We ran r²SCAN+rVV10 on r²SCAN geometries on one impact of a neutral 25 eV Ne atom on freestanding 1LG (incident along the normal, aimed at a point 0.1 Å from the highest C atom, on a line that passes 0.10 Å from C at the top and 1.36 Å from C at the top, slab at 0 K, at the moment of the greatest force on the projectile) (remark: not checked against measurements; one trajectory, not a mean) and found that its potential energy V (zero for the slab at rest with the projectile far away) is 15.26 eV. We ran hybrid DFT (HSE06) on Mn on Ga's site next to a vacancy of Ga in wurtzite GaN (space group P63mc) (charge 0, spin 5/2, about Cs symmetry, nucleus: Ga with 4 N at 1.95 Å, 3.19 Å from the atom with the most spin, mean of 2 alike) (remark: may be spin-contaminated) and found that its ⁶⁹Ga nuclear quadrupole coupling eQV_zz/h is -2.03 MHz, its EFG asymmetry parameter η is 0.28, its net unpaired spin inside the atomic Voronoi polyhedron is 0.008 electrons, its s-orbital spin population in the atom's PAW sphere is 0.002 electrons, its Np↑ − Np↓ in the atom's PAW sphere is 0.004 electrons and its integrated d spin density inside the atomic PAW sphere is 0.002 electrons. When an ordered monolayer of the carboxylic acid C11H5F17O2 (R-COOH → RCOO* + H*, R = 1H,1H,2H,2H-perfluorodecyl, H* on a surface anion) on bare monoclinic ZrO2(001) (1.86 molecules per nm², 1 per cell) is calculated with optB88-vdW on rev-vdW-DF2 geometries (remark: not checked against measurements; the surface may rebuild to a lower form; includes a rearrangement of the surface), the grafting energy per molecule from the vapour onto the ungrafted surface (favourable when negative) is -3.74 eV. We ran RPBE on rescaled rev-vdW-DF2 geometries on substitutional Hf at a lattice site 4.0 Å below the ferromagnetic Ni(111) surface (remark: the same calculation in rev-vdW-DF2 missed its lab check on pure metals) and found that its formation energy of substitutional Hf on the Ni site, referenced to solid Hf and ferromagnetic solid Ni is -1.08 eV. We ran hybrid DFT (HSE06) on near-interface O vacancy in HfO2/GaN(0001) (1.5 Å deep in a-HfO2 on N-face GaN (000-1), interface 2, 3 Hf neighbours) (remark: one site in one model; the defect moves or rebonds away from this site) and found that its net spin magnetic moment in charge state 0 is 0.00 Bohr magnetons and its shortest distance between Hf atoms on opposite sides of the vacancy, charge state 0 is 2.97 angstrom. We ran DD-r²SCAN on Co_i in hafnium orthosilicate (space group No. 141) (at the global minimum of its migration energy profile) (remark: a rival form or path lies close; not checked against measurements) and found that its Ω_rel at q = 0 is 6.9 Å^3. We ran DFT (PBEsol) on the band of the O-H stretch of OH bonded to Ga and In (2 modes per cell) at the reacting site before the step O-H* + AlMe3 → O-AlMe2* + CH4 on a-InGaZnO4 (6.9 OH/nm²) (supercell cross-section 1.2 nm²) (remark: not checked against measurements; one small patch, and a learned potential made the glass) and found that its integrated IR absorption intensity per cell, polarised along the surface normal is 41 km/mol. We ran r²SCAN+rVV10 on the reaction O-Si(NCO)3* + H2O → O-Si(NCO)2(OH)* + HNCO (co-reactant's ligand exchange; following O-H* + Si(NCO)4 → O-Si(NCO)3* + HNCO; the grafted Si is bonded to one O of the surface) on OH-terminated amorphous SiO2 (4.1 OH nm⁻²) (slab area 1.45 nm² per cell) (remark: one patch of a glass that a learned potential made) and found that its new Si-O bond length in the product is 1.62 angstrom and its new H-O bond length in the product is 0.97 angstrom.